| Compound | Case | Method | Remark | Energy change of the overall reaction per etched atom [eV] |
|---|---|---|---|---|
| (100) facet of HfF4 | reaction Hf* + 4 F* + 4 Ga(NMe2)3(g) → Hf vacancy + Hf(NMe2)4(g) + 4 GaF(NMe2)2(g) at a top Hf atom (originally bonded to 6 F), 1.52 nm² surface cell | HSE06-D3(BJ)//r2SCAN+rVV10 | r2SCAN+rVV10 missed its lab check on which materials etch | 5.00 |
| GaF3(01-12) at its sixfold site | reaction Ga* + 3 F* + Sn(acac)2(g) → Ga vacancy + GaF2(acac)(g) + SnF(acac)(g) at a top Ga atom (originally bonded to 6 F), 2.01 nm² cell | ωB97M-V//r2SCAN+rVV10 | r2SCAN+rVV10 missed its lab check on which materials etch | 3.13 |